Calculated properties

Calculations on CaTc2O8 in P-3m1 with vdW-DF2 yield a V/N of 17.4 Å³/atom. Calculations on K2Mg3GeP4 in C222 with PBEsol+D3(BJ) yield a V/N of 22.4 Å³/atom. With MACE-MPA-0 (machine-learned potential), we obtain for Ni₂GeSi in Pmc2₁ (remark: without LO-TO splitting) an ω_max(Γ) of 342 cm-1. Calculations on Fe₃MgSn₂ in P6/mmm with MACE-MPA-0 (machine-learned potential) yield a Hill-averaged shear modulus G_H of 43.09 GPa, a VRH-averaged elastic modulus E of 111.6 GPa, a single-crystal elastic constant C11 of 126.9 GPa, a single-crystal elastic constant C12 of 67.11 GPa, a single-crystal elastic constant C13 of 55.02 GPa and a single-crystal elastic constant C33 of 227.6 GPa. Calculations on Sc4O4I3Br in Cm with HSE06+D3(BJ) yield an electron band mass of 1.36 mₑ. With OFR2, we obtain for YZrSn in P4/nmm (on the lattice of YZrBi) a N(E) within ~0.2 eV of E_F of 0.756 states/eV per atom. Calculations on MoWGe₄ in Cmmm (at 3 GPa) with GGA-PBEsol yield a wavenumber of the lowest-lying optical phonon at the Brillouin zone centre (negative if imaginary) of 126.2 cm-1. With PET-OMat-S (machine-learned potential), we obtain for ZnNi₂Cu₃ in P6/mmm (remark: without LO-TO splitting) an ω_max(Γ) of 391 cm-1. With r²SCAN, we obtain for InAl₃PSb₃ in R3m a crystal density of 4.349 g cm⁻³, a mean nearest-neighbor separation of 2.548 Å, an a-axis length of 8.601 Å, a lattice constant c of 10.59 Å and an average distance between Al and its 4 nearest neighbours of 2.610 Å. Calculations on TiW in Cmm2 with r2SCAN+SOC yield a N(E) within ~0.2 eV of E_F of 1.261 states/eV per atom. Calculations on FePdPt₂ in P4/mmm (+0.75% uniaxial strain along [110]) with r²SCAN yield a net spin moment of 1.16 μB per atom. Calculations on CsNaPH in P3m1 with GGA-PBEsol yield a single-crystal elastic constant C33 of 19.87 GPa, a single-crystal elastic constant C44 of 8.61 GPa, a VRH Poisson's ratio of 0.254, a polycrystalline longitudinal sound velocity of 3.140 km s⁻¹, an isotropic aggregate V_S of 1.804 km s⁻¹ and a Debye temperature Θ_D from the average sound velocity of 200.8 K.